DFT results

compound; symmetry; case; functional; remark; defect formation energy [eV]
YInAl6N8; Pm; neutral Al vacancy (site 2 of 6), 32-atom cell, from the pure elements; SevenNet-0+D3(BJ) (machine-learned potential); -; 8.47
Sc3Hf4Zr4; P-1; neutral Sc vacancy (next to 5 Hf, 2 Sc and 5 Zr), 44-atom cell, from the pure elements; PET-MAD-S 1.6 (machine-learned potential); -; 1.87
Al4Pt3IrCa2; P-4m2; neutral Al monovacancy (site 1 of 3), 30-atom cell, from the pure elements; PBEsol; -; 2.28
Cu2Pt3; P4/m; neutral Pt monovacancy (next to 6 Cu and 6 Pt), 30-atom cell, Pt-rich; r2SCAN+SOC; doubtful: it includes the strain energy of another functional's geometry; 1.34
Ga6AgLa; P4/mmm; neutral Ag monovacancy, 32-atom cell, from the pure elements; PBEsol; -; 0.44
K2TiFeO6; P4mm; neutral Fe vacancy, 40-atom cell, from the pure elements; PBEsol; doubtful; 4.40
La6As2SeS3; C2/m; neutral S vacancy (site 1 of 2), 36-atom cell, from the pure elements; LDA; doubtful: it includes the strain energy of another functional's geometry; 5.16
In2SiO5; P-1; neutral Si monovacancy (site 1 of 2), 32-atom cell, from the pure elements; PBEsol; -; 15.24
Hf2RuAl3; R-3m; neutral Al-on-Hf antisite, 24-atom cell, from the pure elements; r2SCAN; -; 0.90
Zr6Ba2O13; C2/m; neutral interstitial Li atom, 42-atom cell, from the pure elements; vdW-DF2; doubtful: it includes the strain energy of another functional's geometry; 0.23
GaAlAs2; P3m1; neutral Al vacancy (site 2 of 3), 36-atom cell, from the pure elements; optB88-vdW; doubtful: it includes the strain energy of another functional's geometry; 3.61
AlGa2P3; Pm; neutral Al monovacancy (site 1 of 2), 24-atom cell, from the pure elements; HSE06; doubtful: it includes the strain energy of another functional's geometry; 5.61
HfSc2B6; P6/mmm; neutral B monovacancy, 27-atom cell, from the pure elements; WC; doubtful: it includes the strain energy of another functional's geometry; 3.95
LaCa3Sr2Te6; C2/m; neutral antisite La on the Sr sublattice, 36-atom cell, from the pure elements; PET-MAD-S 1.6 (machine-learned potential); -; 0.95
ScBaAsO5; C2/c; neutral Ba self-interstitial, 32-atom cell, from the pure elements; vdW-DF2; doubtful: it includes the strain energy of another functional's geometry; 1.42
Zn4Cd4SSe7; P3m1; neutral Se monovacancy (site 7 of 7), 48-atom cell, from the pure elements; HSE06; doubtful: it includes the strain energy of another functional's geometry; 3.71
AlGa3As2Sb2; Cmm2; neutral antisite Al on the As sublattice, 32-atom cell, from the pure elements; r2SCAN; -; 2.40
CuCaO2; Cmcm; neutral Cu monovacancy, 32-atom cell, from the pure elements; PBEsol; doubtful; 0.92
Ge4HfSnO8; P2/m; neutral Ge monovacancy (site 2 of 2), 42-atom cell, from the pure elements; PBEsol; doubtful; 1.75
KNaMg2P2; P4mm; neutral Mg vacancy, 24-atom cell, from the pure elements; HSE06; doubtful: it includes the strain energy of another functional's geometry; 3.91
Tl2AgPdCl6; Fm-3m; neutral antisite Tl on the Ag sublattice, 40-atom cell, from the pure elements; PET-OMat-S (machine-learned potential); -; -0.45
SnGeSTe; Pm; neutral antisite S on the Te sublattice, 32-atom cell, from the pure elements; AM05; doubtful: it includes the strain energy of another functional's geometry; -0.38
Ga8TeSe5S2; Pm; neutral S monovacancy (site 2 of 2), 32-atom cell, from the pure elements; r2SCAN+D3(BJ); -; 3.56
Ba2HfZrO6; Fm-3m; neutral Hf interstitial, 40-atom cell, from the pure elements; LDA; doubtful: it includes the strain energy of another functional's geometry; 6.85
Ca2ZnGa4Al3; P-4m2; neutral Ga interstitial, 30-atom cell, from the pure elements; PET-OMat-S (machine-learned potential); -; 1.96
NiRh2Mg; I-4m2; neutral antisite Mg on the Rh sublattice (site 1 of 2), 32-atom cell, from the pure elements; HSE06; doubtful: it includes the strain energy of another functional's geometry; -0.42
In3Ga2P2As3; Cm; neutral P-on-As antisite (next to 3 Ga and 1 In), 30-atom cell, from the pure elements; r2SCAN; -; 0.01
In2Al3PAs4; I-4m2; neutral As interstitial, 30-atom cell, from the pure elements; PET-OMat-S (machine-learned potential); -; 2.48
Al5In2P3Sb4; Cm; neutral antisite Al on the P sublattice (next to 1 Al and 3 In), 42-atom cell, from the pure elements; r2SCAN; -; 2.84
HfScN2; P63/mmc; neutral interstitial B atom, 32-atom cell, from the pure elements; HSE06; doubtful: it includes the strain energy of another functional's geometry; 3.69
Al2AuTi; P4/mmm; neutral Ti monovacancy, 32-atom cell, from the pure elements; r2SCAN; -; 1.92
AlYCO; R-3m; neutral Al monovacancy, 32-atom cell, from the pure elements; PBEsol; doubtful; 5.87